First-principles data

compound  system  method  remark  log10(r_net / s⁻¹) per site at 150 °C, competing reactions neglected  log10(r_net / s⁻¹) per site at 250 °C, competing reactions neglected  log10(r_net / s⁻¹) per site at 350 °C, competing reactions neglected  log10(r_net / s⁻¹) per site at 450 °C, competing reactions neglected
amorphous Si3N4 with 4.3 NH2 and 4.3 NH per nm²  reaction toluidine → C7H8N* + H* (by N-H scission, opening one of the surface's Si-N bonds; toluidine = p-toluidine), 1.16 nm² cell, gas at 10 Pa  transition-state theory on HSE06-D3(BJ)//r2SCAN+rVV10  r2SCAN+rVV10 missed its lab check on sticking probabilities; its edge-sharing tetrahedra may be unusually reactive; one patch of a glass that a learned potential made; the slab has a lower form  -9.6  -8.1  -7.1  -6.4